DFT results

MgSc₂O₄ (Fd-3m) / a fit to the RPA's screening (on r2SCAN's bands) / inverse screening length 1.41 Å⁻¹
LaAgTiO4 (P4/nmm) / a fit to the RPA's screening (on r2SCAN's bands) / inverse screening length 1.43 Å⁻¹
ordered Mg₀.₅Cd₀.₅O (R-3m) / a fit to the RPA's screening (on r2SCAN's bands) / inverse screening length 1.44 Å⁻¹
Ca₆HfO₈ (Fm-3m) / a fit to the RPA's screening (on r2SCAN's bands) / inverse screening length 1.40 Å⁻¹
cadmium germanium phosphide chalcopyrite / a fit to the RPA's screening (on r2SCAN's bands) / inverse screening length 1.23 Å⁻¹
K4Zr5O12 (P-3m1) / a fit to the RPA's screening (on r2SCAN's bands) / inverse screening length 1.38 Å⁻¹
alpha-MoO3 (Pnma) / a fit to the RPA's screening (on r2SCAN's bands) / inverse screening length 1.37 Å⁻¹
AgZn₂BO₄ (I-42m) / a fit to the RPA's screening (on r2SCAN's bands) / inverse screening length 1.49 Å⁻¹
PKU-5 (Al4B6O15) / a fit to the RPA's screening (on r2SCAN's bands) / inverse screening length 1.45 Å⁻¹
ordered Mg₀.₂₅Zn₀.₇₅O (Pm-3m) / a fit to the RPA's screening (on r2SCAN's bands) / inverse screening length 1.49 Å⁻¹
ytterbium(II) chloride (Pbca) / a fit to the RPA's screening (on r2SCAN's bands) / inverse screening length 1.31 Å⁻¹
MgHg₂Te₃ (P3m1) / a fit to the RPA's screening (on r2SCAN's bands) / inverse screening length 1.10 Å⁻¹